DFT results

Q: What does r²SCAN on HSE06 geometries give for a chromium substitutional on titanium in anatase (titanium dioxide) (charge -1, spin 3/2, about D2d symmetry, nucleus: Ti with 6 O at 1.90 to 2.01 Å, 3.01 Å from the atom with the most spin, mean of 4 alike) (remark: not checked against measurements)?
A: The quadrupole coupling eQVzz/h of ⁴⁷Ti is -6.55 MHz.

Task: estimate the PBEsol on HSE06 geometries result for a calcium–titanium defect pair ($\mathrm{Ca_{Al}}$–$\mathrm{Ti_{Al}}$) in AlN (aluminum nitride) (charge -1, spin 1/2, about Cs symmetry, nucleus: Ti with 4 N at 1.90 to 2.05 Å, part of the defect and with the most spin) (remark: not checked against measurements).
Answer: quadrupole coupling eQVzz/h of ⁴⁷Ti 20.8 MHz